{"formula": "K2TeSe3", "sg": "P21/c", "xc": "r²SCAN+rVV10", "mean atomic volume [A^3/atom]": 34.5}
{"formula": "LiRhS₂", "sg": "R3̄m", "xc": "r²SCAN", "mean atomic volume [A^3/atom]": 15.9}
{"formula": "Sr₃Ga₄O₉", "sg": "P1̄", "xc": "r²SCAN0", "mean atomic volume [A^3/atom]": 14.9}
{"formula": "Li₂Sn₂S₃", "sg": "C2/m", "xc": "r²SCAN", "mean atomic volume [A^3/atom]": 21.9}